Within r2SCAN+rVV10, the band of the umbrella of CH3 bonded to Si (3 modes per cell) at the reacting site before the step O-SiMe3* + [AlMe2(OiPr)]2 → O-Al2Me3(OiPr)2* + SiMe4 (earlier: SiMe3(NMe2) binds at O-H and loses NMe2 as HNMe2) on Q³ α-cristobalite SiO2(101) surface (4.9 SiOH nm⁻²) (cell area 1.6 nm²) (remark: such values missed their lab check in r2SCAN+rVV10) is found to have a lower end of the band's harmonic frequency range of 1268 cm-1 and a harmonic vibrational frequency of the band's highest mode of 1279 cm-1.